r2SCAN-D4//ωB97X-D3(BJ) gives the gas-phase dissociation TiCl3(dmae) → TiCl2(dmae) + Cl (dmae: 2-dimethylaminoethoxo) (remark: not checked against measurements) a BDE at 0 K of 3.91 eV.
r2SCAN-D4//ωB97X-D3(BJ) predicts that loss of the hmds ligand from gas-phase MoF5(hmds) to give MoF5 (hmds: bis(trimethylsilyl)amido) (remark: not checked against measurements) has a BDE at 0 K of 2.67 eV.
CCSD(T)//ωB97X-D3(BJ) gives the gas-phase dissociation BMe2(CH2Ph) → BMe(CH2Ph) + CH3 (remark: not checked against measurements) a BDE at 0 K of 4.42 eV.
B2GP-PLYP-D3(BJ)//ωB97X-D3(BJ) gives the gas-phase dissociation MgCp(CF3) → Mg(CF3) + Cp (remark: not checked against measurements) a BDE at 0 K of 3.64 eV.
ωB97M-V//ωB97X-D3(BJ) predicts that Y(OAc)3(g) dissociating to Y(OAc)2(g) and OAc(g) (remark: not checked against measurements) has a BDE at 0 K of 6.26 eV.
CCSD(T)//ωB97X-D3(BJ) gives the gas-phase dissociation PhNMe2 → C7H8N (SMILES C[N]c1ccccc1) + CH3 (parent molecule: N,N-dimethylaniline) (remark: not checked against measurements) a BDE at 0 K of 2.96 eV.
B2GP-PLYP-D3(BJ)//ωB97X-D3(BJ) predicts that the gas-phase dissociation GaCp3 → GaCp2 + Cp (remark: not checked against measurements) has a BDE at 0 K of 2.71 eV.
PBE0-D3(BJ)//ωB97X-D3(BJ) predicts that the gas-phase dissociation V(NtBu)Cl3 → V(NtBu)Cl2 + Cl (remark: not checked against measurements; the double hybrid and the other functionals disagree) has a BDE at 0 K of 3.43 eV.
ωB97M-V//ωB97X-D3(BJ) gives the gas-phase dissociation CoCp(PMe3) → Co(PMe3) + Cp (remark: not checked against measurements; a ground state's spin is unsure; spin-contaminated) a BDE at 0 K of 3.93 eV.
B2GP-PLYP-D3(BJ)//ωB97X-D3(BJ) predicts that the gas-phase dissociation Hf(vinyl)(NMe2)3 → Hf(NMe2)3 + C2H3 (remark: not checked against measurements) has a BDE at 0 K of 3.95 eV.
B2GP-PLYP-D3(BJ)//ωB97X-D3(BJ) predicts that the gas-phase dissociation ScCp2(SH) → ScCp(SH) + Cp (remark: not checked against measurements) has a BDE at 0 K of 4.66 eV.
PBE0-D3(BJ)//ωB97X-D3(BJ) predicts that the gas-phase dissociation P(OH)(OiPr)2 → P(OiPr)2 + OH (remark: not checked against measurements) has a BDE at 0 K of 4.29 eV.